Simulation summary

r²SCAN+rVV10 run on C18H6Mg3O12 (R-3) finished: effective hole mass parallel to the ab plane = 13 m₀, c-axis hole effective mass = 8.3 m₀
r²SCAN+rVV10 run on C12H8N6O2S2 (P-1) finished: hole effective mass at 7° from the c axis = 8.6 m₀, hole effective mass m_h* at 19° from the b* axis = 49 m₀
r2SCAN run on SnSrB2S6 (R-3) finished: effective hole mass parallel to the ab plane = 0.89 m₀, c-axis hole effective mass = 2.6 m₀
r2SCAN run on SnCd2SiP4 (I-4) finished: effective hole mass parallel to the ab plane = 0.63 m₀, c-axis hole effective mass = 0.51 m₀
r2SCAN run on CrGeON (Pmc21) finished: hole effective mass along the a axis = 1.3 m₀, c-axis hole effective mass = 2.3 m₀
r2SCAN run on BeLuKF6 (P2_1/m) finished: effective hole mass parallel to b = 12 m₀, c-axis hole effective mass = 25 m₀
r2SCAN run on PtBaSeO6 (P312) finished: effective hole mass parallel to the ab plane = 13 m₀, c-axis hole effective mass = 7.4 m₀
r²SCAN+rVV10 run on NpCaBr6 (C2/m) finished: effective hole mass parallel to b = 15 m₀, effective mass of holes in a direction inclined at 9° to [101] = 17 m₀
r²SCAN+rVV10 run on Y2LaK3Te6 (C2/m) finished: hole effective mass along the a axis = 0.45 m₀, effective hole mass parallel to b = 0.46 m₀, hole effective mass m_h* normal to the (001) plane = 2.3 m₀
r2SCAN run on Ir2Sr3O7 (P2/c) finished: c-axis hole effective mass = 0.61 m₀, effective hole mass parallel to b = 0.69 m₀
r2SCAN run on ZnCuP2O7 (P-1) finished: hole effective mass at 4° from the c axis = 4.1 m₀, effective mass of holes in a direction inclined at 8° to [1−10] = 10 m₀, effective mass of holes in a direction inclined at 11° to [110] = 25 m₀
r2SCAN run on NaGaSe2O6 (Pnma) finished: hole effective mass along the a axis = 1.0 m₀, c-axis hole effective mass = 5.6 m₀, effective hole mass parallel to b = 10 m₀
r²SCAN+U run on MoDySr2O6 (P2_1/c) finished: effective mass of holes at 8° to the ab-plane normal = 2.2 m₀, effective hole mass parallel to b = 3.6 m₀, valence-band hole effective mass at an angle of 8° to a = 12 m₀
r²SCAN+U+rVV10 run on FeCuI2Cl2 (C2) finished: hole effective mass along the a axis = 1.0 m₀, hole effective mass m_h* normal to the (001) plane = 13 m₀, effective hole mass parallel to b = 28 m₀
r²SCAN+rVV10 run on LaCsS2 (R-3m) finished: effective hole mass parallel to the ab plane = 1.4 m₀, c-axis hole effective mass = 2.1 m₀
r2SCAN run on Nd5As2O10Cl (C2/m) finished: c-axis hole effective mass = 3.1 m₀, hole effective mass along a* = 6.6 m₀, effective hole mass parallel to b = 7.9 m₀